Calculated properties

We ran RPBE on CoAl (space group Pm-3m) (in shear on (123) along [11-1], other stresses relaxed) and found that its true shear stress at a shear strain of 1.4% is 1.29 GPa, its true shear stress at a shear strain of 3.5% is 3.35 GPa, its true shear stress at a shear strain of 7% is 6.54 GPa, its true shear stress at a shear strain of 10.5% is 9.44 GPa, its true shear stress at a shear strain of 14% is 12.0 GPa and its true shear stress at a shear strain of 17.5% is 14.0 GPa.

When VSi₂ (space group P6₂22, hexagonal) (C40 crystal, shear plane (0001), shear direction [1̄21̄0], cell otherwise free to relax) is calculated with RPBE, the true shear stress at a shear strain of 1.4% is 1.82 GPa, the true shear stress at a shear strain of 3.5% is 4.54 GPa, the true shear stress at a shear strain of 7% is 8.98 GPa, the true shear stress at a shear strain of 10.5% is 13.2 GPa, the true shear stress at a shear strain of 14% is 17.0 GPa and the true shear stress at a shear strain of 17.5% is 20.1 GPa.

When NbAl₃ (space group I4/mmm, tetragonal) (tI8 D0₂₂, shear loading on (110) toward [11̄1], all other stresses relaxed) is calculated with DFT-PBEsol, the true shear stress at a shear strain of 1.4% is 1.38 GPa, the true shear stress at a shear strain of 3.5% is 3.42 GPa, the true shear stress at a shear strain of 7% is 6.72 GPa, the true shear stress at a shear strain of 10.5% is 9.74 GPa, the true shear stress at a shear strain of 14% is 12.3 GPa and the true shear stress at a shear strain of 17.5% is 14.1 GPa.

We ran RPBE on BeTe (space group F4̄3m, cubic) (fully relaxed (111)[1̄1̄2] shear deformation) and found that its true shear stress at a shear strain of 31.5% is 8.67 GPa.